- a-InGaZnO4 (cooling rate 3 K/ps), O atom (neighbours Ga at 1.90 Å (which has 3 O), Zn at 1.95 Å (4 O), Zn at 2.00 Å (4 O), Zn at 2.05 Å (4 O); 2.84 Å from the defect) at an O vacancy (charge +1; the missing O was bonded to 1 Ga and 3 Zn; nearest metals Ga at 1.9 Å, Zn at 2.1 Å, Zn at 2.8 Å, Zn at 3.1 Å and Ga at 3.3 Å): HSE06 on r2SCAN geometries (remark: a learned potential made the glass; it may ionize in a larger cell; this form is never the stable one in HSE06) net s spin on the atom (in its PAW sphere) 0.008 electrons, net p spin on the atom (in its PAW sphere) 0.057 electrons